First-principles data

When the strontium zirconium iridium oxide Sr2ZrIrO6 (space group P4/mmm) is calculated with DFT-LDA, the spin polarisation of the electronic states near the Fermi level is -3.91 %. When BaSrRu2O6 (space group P4/mmm) is calculated with GGA-PBEsol, the spin polarisation of the electronic states near the Fermi level is 5.08 %. When Co3Pd2Ge2Si3 (space group Cmmm) (on the lattice of Ru3Pd2Ge2Si3) is calculated with GGA-PBEsol, the spin polarisation of the electronic states near the Fermi level is -34.63 % and the largest on-site spin moment is 0.652 μB. We ran GGA-PBE on the lanthanum iron aluminum oxide La3FeAl2O9 (space group P4/mmm) (-3% [001] uniaxial strain) (remark: doubtful: the k-mesh, or the interpolation on it, may be too coarse) and found that its spin polarisation of the electronic states near the Fermi level is -67.08 % and its largest on-site spin moment is 2.105 μB. When intermetallic MnFePt6 (space group P4/mmm) is calculated with DFT-LDA, the spin polarisation of the electronic states near the Fermi level is -7.92 % and the largest on-site spin moment is 3.642 μB. When a free-standing 2D crystal of NiCrS2Br2 is calculated with r2SCAN meta-GGA (remark: doubtful), the spin polarisation of the electronic states near the Fermi level is 62.88 %. When YTi4Cu3O12 (space group Im-3) (+1.6% uniaxial strain along [111]) is calculated with GGA-PBE (remark: doubtful: the average over energy may be far from the value at the Fermi level itself, and can even change the other way), the spin polarisation of the electronic states near the Fermi level is -73.99 %. We ran GGA-PBE on BaSrTiRuO6 (space group P4mm) (-2.25% biaxial strain in the (110) plane, other dimensions held) (remark: doubtful) and found that its spin polarisation of the electronic states near the Fermi level is 8.59 %, its largest on-site spin moment is 0.211 μB and its strain energy per atom is 17.50 meV per atom. We ran vdW-DF-cx on WCoIr (space group Imma) (remark: doubtful: the smearing may have much effect on the result) and found that its spin polarisation of the electronic states near the Fermi level is -22.76 % and its largest on-site spin moment is 0.638 μB. We ran r2SCAN meta-GGA on a free-standing 2D crystal of vanadium tin selenide VSnSe4 (uniaxial strain of -2% in the sheet plane, transverse to the shortest primitive vector) (remark: doubtful) and found that its spin polarisation of the electronic states near the Fermi level is 64.35 % and its largest on-site spin moment is 1.311 μB. When Mn3Co3AsP2 (space group P-6) is calculated with GGA-PBEsol (remark: doubtful), the spin polarisation of the electronic states near the Fermi level is -50.64 %. When HfZr2VO8 (space group Amm2) is calculated with r²SCAN+rVV10 (remark: doubtful), the spin polarisation of the electronic states near the Fermi level is 99.96 %. We ran GGA-PBEsol on intermetallic Fe4Co (space group Fmmm) and found that its spin polarisation of the electronic states near the Fermi level is 7.72 % and its largest on-site spin moment is 2.385 μB. We ran GGA-PBE on the lanthanum cobalt aluminum oxide La2CoAlO6 (space group P4/mmm) ((100) biaxial strain, ε = -1%) (remark: doubtful: the k-mesh, or the interpolation on it, may be too coarse) and found that its spin polarisation of the electronic states near the Fermi level is -24.34 % and its largest on-site spin moment is 0.186 μB. We ran GGA-PBE on a free-standing 2D crystal of vanadium(IV) selenide (VSe2) and found that its spin polarisation of the electronic states near the Fermi level is -9.25 % and its in-plane ⟨Y2D⟩ is 66.47 N/m. When K2ReF4Cl2 (space group P4/mmm) (pressure: 1.5 GPa) is calculated with GGA-PBE, the spin polarisation of the electronic states near the Fermi level is -11.49 % and the largest on-site spin moment is 2.300 μB.